According to PBEsol at r²SCAN's lattice, the C-H pair (C_{O}–H_{i}) in c-diindium trioxide (q = +1, point group C1) has a bond length r(H–C) in the defect centre of 1.123 Å. According to LDA, SrTiO3 (perovskite, 4 f.u.) with 1 La-for-Sr and 1 Na-for-Sr substitutions (lowest arrangement found, stress-free, space group Amm2, pseudocubic axes a ≤ b ≤ c) (remark: the same calculation in r2SCAN+rVV10 missed its lab check; functionals disagree on how polar it is; the soft mode is very sensitive to the pseudopotentials; the cell is polar, so this may be a frozen ferroelectric's response; omits the quantum motion that keeps real SrTiO3 non-polar) has a soft TO mode frequency for E ∥ a of 54 cm^-1, a soft phonon frequency for polarization along b of 60 cm^-1, an ω_soft (E ∥ c) of 82 cm^-1, a fractional soft-mode contribution to ε_ion along a of 0.75, a fractional soft-mode contribution to ε_ion along b of 0.54 and a soft-mode fraction of the ionic dielectric constant along c of 0.12. According to HSE06-D3(BJ)//r²SCAN+rVV10, the reaction SiMe2(NMe2)2 → SiMe2(NMe2)* + NMe2* (SiMe2(NMe2)2 = bis(dimethylamino)dimethylsilane) on a-HfO2 with a surface OH coverage of 6.7 per nm² (A = 1.19 nm² per cell) (remark: r2SCAN+rVV10 missed its lab check on barriers; one patch of a glass that a learned potential made) has an E_a from the adsorbed state of 1.44 eV and a transition-state level, with the zero of energy at the separated reactants of 0.08 eV. At the HISS level, Al substituting for Si in disilicon dinitride oxide (Cmc2_1) (total magnetic moment 1 μB for q = 0 and 0 μB for q = -1) (remark: such values missed their lab check) shows a PL FWHM (0 K, electron capture, initial charge 0) of 0.74 eV. At the RPBE + transition-state theory with r²SCAN vibrations level, a single Rh vacancy on Si-terminated RhSi(001) (MnP type) (ideal surface with the energetically preferred termination) (remark: the same calculation in r2SCAN missed its lab check on pure metals' adatoms; a lower path may exist; may depend on the cell's size; this ideal face wouldn't be stable in equilibrium) shows a log10 of the defect diffusion coefficient in cm²/s at 300 °C perpendicular to [010] of -11.5. According to r²SCAN molecular dynamics, the Ge PKA in ordered Si0.5Ge0.5 (F-43m) ([0.32 -0.48 1] recoil in a 144-atom cell at 0 K, 4-fold Si coordination, launched 26° from the vector to a bonded neighbour, initial line of flight passing 1.1 Å from the Si atom 2.2 Å ahead) has a peak kinetic energy of the most energetic secondary recoil for a primary recoil of 17.2 eV of 5.9 eV. At the ωB97X-D3(BJ) level, gaseous RhCp(C2H4) (name: (cyclopentadienyl)(ethylene)rhodium) shows a min. Rh-C distance (centre to ligand) of 2.062 Å, a longest Rh–C distance from the central atom to a ligand of 2.278 Å and a C2H4-Rh-Cp angle of 144 degrees. At the transition-state theory on r²SCAN+rVV10 level, one CH4 molecule in amorphous hydrogenated silicon carbonitride (a-SiCN:H) containing 39 at.% hydrogen (Si36N22C28H54 model) (in the limiting constriction of one cell, whose centre lies 1.97 Å from the nearest atom of the undistorted network, shortest contact 1.70 Å for H···H) (remark: not checked against measurements; the glass is a bond-switching model; uncertain by an order of magnitude or more; a real film may be far more permeable) shows a decadic logarithm of the gas permeability coefficient in mol·m⁻¹·s⁻¹·Pa⁻¹ for that cell at infinite dilution and 25 °C of -28.7, a decadic logarithm of the gas permeability coefficient in mol·m⁻¹·s⁻¹·Pa⁻¹ for that cell at infinite dilution and 200 °C of -23.7 and a decadic logarithm of the gas permeability coefficient in mol·m⁻¹·s⁻¹·Pa⁻¹ for that cell at infinite dilution and 400 °C of -21.2. At the PBEsol on HSE06 geometries level, the Fe-H pair (Fe_{Ga}–H_{i}) in gallium mononitride (charge +1, spin 5/2, about C3v symmetry, nucleus: N with 4 Ga at 2.01 to 2.08 Å and 1 Fe at 2.21 Å, 2.21 Å from the atom with the most spin) shows a ¹⁴N Fermi contact hyperfine constant of 6.35 MHz, a nitrogen-14 anisotropic hyperfine parameter (A∥ − a)/2 of 0.96 MHz, a quadrupolar coupling constant C_Q for nitrogen-14 of 0.81 MHz and a N↑ − N↓ in the atom's Voronoi cell of 0.160 electrons. At the r²SCAN+rVV10 level, Zr adatom on free-standing monolayer 2H-MoS2 (remark: the same atoms are lower as another defect; not checked against measurements) shows a charge-neutral formation energy, hcp Zr reference of 2.98 eV. According to rev-vdW-DF2, Ni-for-Pd substitution in suspended single-layer penta-PdSe2 (remark: a lower bound, as the guest's own compounds aren't counted; not checked against measurements) has a formation energy of the neutral defect under Se-rich conditions, with μ_Ni referenced to fcc Ni of -0.14 eV and a formation energy of the neutral defect under Pd-rich conditions, with μ_Ni referenced to fcc Ni of 0.24 eV. At the harmonic transition-state theory on r²SCAN+rVV10//rev-vdW-DF2 level, the reaction AlH3(N(CH3)3)* → AlH3* + N(CH3)3* on Al/Sc-terminated Al3Sc(111) precovered with 16.4 Al per nm² (in-plane cell area 1.16 nm²) (remark: the same calculation in rev-vdW-DF2 missed its lab check on clean surfaces' barriers; the surface itself rearranges; the layer rearranges into a lower form than its reference; only an estimate, as no saddle converged; may be too fast, as any rise to the separated fragments isn't counted) shows a log10 of the forward rate constant in s⁻¹ at 200 °C of 6.0, a log10 of the forward rate constant in s⁻¹ at 300 °C of 7.3, a log10 of the forward rate constant in s⁻¹ at 400 °C of 8.3 and a common logarithm of the reaction probability per molecule striking the surface from the gas at 300 °C of -0.1. According to r²SCAN on r²SCAN+rVV10 geometries, a C atom (in C6H16NSi; bonded to H, N and 2 C; one of 2 alike) of reacted SiH3(NiPr2) (split into C6H16NSi (on O) and H (on Mo)) on O(2×1)/Mo(110) with threefold-hollow adsorption at θ_O = 0.5 (adsorbate coverage of 0.89 per nm²) (remark: other products may be lower; the hole is probably overscreened in this small cell) has a Bader charge of C with the core hole (hole charge included) of -0.71 e and a ΔN_Bader of the adsorbate (core-hole state minus ground state, overestimates charge transfer) of 0.23. At the LAK on r²SCAN geometries level, an O atom (bonded to 3 In; 3.93 Å from the defect) at interstitial H (charge +1; as a hydroxyl; nearest metals In at 2.7 Å, In at 2.7 Å, In at 2.8 Å, In at 3.0 Å and In at 3.1 Å) in non-crystalline In–Ga–Zn oxide with [In]:[Ga]:[Zn] = 4:1:1 (remark: such values missed their lab check; a learned potential made the glass; the structure isn't a minimum in HSE06; includes a lasting rearrangement of the glass) shows a C_Q (e²qQ/h) of ¹⁷O of 5.19 MHz. At the r²SCAN+rVV10//rev-vdW-DF2 level, the reaction PO* → O* + P* on Rh(211) (remark: not checked against measurements; the slab's lower magnetic state isn't used) shows a ΔE_r (each adsorbed species calculated separately) of -0.03 eV. According to rev-vdW-DF2//r²SCAN+rVV10, the reaction Ge-H* + BCl3 → Ge-BCl2* + HCl (ligand exchange on a hydrogen-ended surface) on Ge(100)-(2×1), with one H on each dimer atom (1.28 nm² cell) (remark: not checked against measurements) has an adsorption energy of the reactant before it reacts (negative values mean binding) of -0.29 eV, a reaction energy ΔE, separated reactants → separated products of 0.47 eV, an energy of the adsorbed products relative to the separated reactants, before desorption of 0.30 eV and an E_des (product) of 0.17 eV.